r2SCAN gives K2PtC2 in P-3m1 a static dielectric constant used in the polaron calculation of 11.2.

r2SCAN gives CsScO2 in R-3m a static dielectric constant used in the polaron calculation of 24.4.

r2SCAN predicts that GaRhO3 in R-3 has a static dielectric constant used in the polaron calculation of 13.4.